clean Cu(111), ordered monolayer of the carboxylic acid C7HF5O2 (R-COOH → RCOO* + ½ H2, R = pentafluorophenyl), molecules packed at 3.64 per nm², 2 to a cell by rev-vdW-DF2 (remark: this kind of calculation missed its lab check; such changes were mostly too negative) -> change in work function on coating 0.24 eV